* Co2HfSi2 (space group I4/mmm, No. 139): MACE-MPA-0 (machine-learned potential) E_form -0.76 eV/atom
* Pt2CuIn (space group I4/mmm): TM (remark: doubtful: it includes the strain energy of another functional's geometry) E_form -0.40 eV/atom